DFT results

compound; system; theory; remark; isotropic 77Se hyperfine splitting constant of the atom bearing the most spin density, in the +1 charge state [MHz]
V_O + Se near the interface of a-SiO2 on a-InGaZnO4; a-InGaZnO4 side of interface 1, d = 1.3 Å; hybrid DFT (HSE06); "one site in one model; this method missed its lab check"; 85.3